Computed values

r2SCAN predicts that LuB2C2 (P4/mbm, tetragonal) has a theoretical bandgap of 0.0 eV. Experimentally, LuB2C2 (phase not stated) has a band gap of 0 eV (a metal, no gap).

r2SCAN predicts that Ag3Sb (Cmcm, orthorhombic) has a D_calc of 9.26 g/cc, an energy above the convex hull of competing phases of 57 meV atom⁻¹, an atomisation energy per atom of 2.73 eV/atom and an electronic density of states at the Fermi level N(EF) of 0.36 per eV per atom. Measurements on Ag3Sb (dyscrasite) find a density of 9.74 g/cm³ (natural mineral).

r2SCAN+rVV10 predicts that K2Ba4S5 (P-3m1) has a ΔHf of -2.1 eV/atom.

r2SCAN gives CsBaFe4As4 (P4/mmm, tetragonal) a maximum local moment m_max of 2.94 μ_B, a Js of 0.00 T, a Fermi-level spin polarization magnitude of 0.0 % and an energy gain of the FM state over the most stable alternative spin configuration of -282 meV per magnetic atom.

r2SCAN+rVV10 predicts that Pb(OH)3 (P3, trigonal) has a V/N of 11 A^3/atom.

r2SCAN+rVV10 gives Tl3VO4 (Imm2) an elastic shear modulus of 14 GPa and a Young's modulus of elasticity of 36 GPa.

r2SCAN gives YFe4As2 (Pnnm, orthorhombic) a V/N of 15 A^3/atom.

HSE06 gives Rb2Ge3O7 (R-3, rhombohedral) a magnetic moment per atom of 0.0 μB per atom.

r2SCAN gives Cs2VF6 (Cmcm, orthorhombic) a maximum local moment m_max of 0.76 μ_B, a Js of 0.07 T and an energy gain of the FM state over the most stable alternative spin configuration of 0.0 meV per magnetic atom.

r2SCAN predicts that Ba2AcBiO6 (Pc, monoclinic) has a ΔHf of -2.5 eV/atom.

PBE gives K2YAuTe3 (P63/mmc) a D_calc of 5.04 g/cc, an energy above the convex hull of competing phases of 13 meV atom⁻¹, an atomisation energy per atom of 3.41 eV/atom and an electronic density of states at the Fermi level N(EF) of 0.013 per eV per atom.

r2SCAN+rVV10 gives Ag5AsS4Br2 (Amm2) a V/N of 23 A^3/atom.

r2SCAN gives NaLaSn (Pnma, orthorhombic) a V/N of 31 A^3/atom.

r2SCAN+rVV10 predicts that NaBe2F5 (Cm) has a magnetic moment per atom of 0.0 μB per atom.

r2SCAN+U predicts that KCo3TeO8 (R-3m, rhombohedral) (spin polarisation off) has a ΔHf of -1.3 eV/atom.

r2SCAN gives ZrOsSi (P-62m, hexagonal) (spin polarisation off) a ΔHf of -0.9 eV/atom.